Simulation summary

When Be1 Cd2 S2 Te1 (space group I-4m2, no. 119) is calculated with SevenNet-l3i5 (machine-learned potential), the C11 is 63.94 GPa, the C12 is 35.36 GPa, the C13 is 50.36 GPa, the C33 is 86.44 GPa and the C44 is -0.07 GPa. When Ir1 K1 S2 (space group P3m1, no. 156) is calculated with PET-OMat-S (machine-learned potential) (remark: doubtful: the cell is unstable against strain in DFT), the C11 is 130.9 GPa, the C12 is 41.90 GPa, the C13 is 33.82 GPa, the C33 is 97.83 GPa and the C44 is -23.15 GPa. We ran MACE-MPA-0 (machine-learned potential) on Au2 Cu1 Y1 (space group I4/mmm, no. 139) and found that its C11 is 96.73 GPa, its C12 is 88.75 GPa, its C13 is 77.79 GPa, its C33 is 74.77 GPa and its C44 is -8.35 GPa. We ran PET-OMAD-S (machine-learned potential) on K2 Mg1 Se4 Sn1 (space group I-4, no. 82) (remark: doubtful: the cell is unstable against strain in DFT) and found that its C11 is 52.08 GPa, its C12 is 18.18 GPa, its C13 is 15.16 GPa, its C33 is 18.03 GPa and its C44 is 8.22 GPa. When Cr1 Mn2 Ni1 (space group P4/mmm, no. 123) is calculated with MEAM (force field), the C11 is 153.2 GPa, the C12 is 167.5 GPa, the C13 is 142.9 GPa, the C33 is 177.5 GPa and the C44 is 88.28 GPa. We ran MACE-MPA-0 (machine-learned potential) on Cu1 N2 S2 Y3 (space group P-4m2, no. 115) and found that its C11 is 118.8 GPa, its C12 is 57.92 GPa, its C13 is 74.45 GPa, its C33 is 89.67 GPa and its C44 is -2.56 GPa. We ran PBEsol on Ag1 Pd3 Ta2 (space group P4mm, no. 99) (remark: doubtful: the cell is unstable against strain in DFT) and found that its C11 is 229.5 GPa, its C12 is 246.9 GPa, its C13 is 160.1 GPa, its C33 is 349.3 GPa and its C44 is 89.62 GPa. We ran MACE-MPA-0 (machine-learned potential) on Ga1 Hf1 In1 Y1 (space group F-43m, no. 216) (remark: doubtful: the cell is unstable against strain in DFT) and found that its C11 is 49.46 GPa, its C12 is 70.04 GPa and its C44 is 18.28 GPa.